{"formula": "TaSn3Se8", "sg": "P-3m1", "case": "on the lattice of TaSn3S8", "xc": "OFR2", "calculated E_g [eV]": 0.00}
{"formula": "NbTi₂Sb", "sg": "Ama2, No. 40", "case": "-2.25% biaxial strain in (001), no Poisson relaxation", "xc": "DFT-PBEsol", "calculated E_g [eV]": 0.00}
{"formula": "MnNiGa2", "sg": "P4/mmm", "xc": "WC", "calculated E_g [eV]": 0.00}
{"formula": "Sr2ZrSnO6", "sg": "Fm-3m", "xc": "DFT-HSE06", "calculated E_g [eV]": 5.88}
{"formula": "C₆H₄S₄", "sg": "P2₁/c, No. 14", "xc": "rVV10", "calculated E_g [eV]": 1.23}
{"formula": "Ga4P3Sb", "sg": "I-42m", "xc": "B3LYP", "calculated E_g [eV]": 1.97}
{"formula": "ordered In₀.₈Al₀.₂P₀.₈Sb₀.₂", "sg": "Imm2, No. 44", "case": "pressure: 2 GPa", "xc": "HSEsol", "calculated E_g [eV]": 1.07}
{"formula": "PbZnY", "sg": "P6₃/mmc, No. 194", "case": "biaxial ε_∥ = -2.25%, (112̄0) plane", "xc": "DFT-r2SCAN", "calculated E_g [eV]": 0.00}